Simulation summary

Within band alignment in G0W0 (on r2SCAN's bands), tetragonal GaAsO4(100) [P-42_1m] is found to have an IP (G0W0, most stable surface) of 9.69 eV and an electron affinity χ at the G_0W_0 level of 6.34 eV.
Within band alignment in G0W0 (on r2SCAN's bands), β-HfNI(0001) is found to have an IP (G0W0, most stable surface) of 6.30 eV and an electron affinity χ at the G_0W_0 level of 3.95 eV.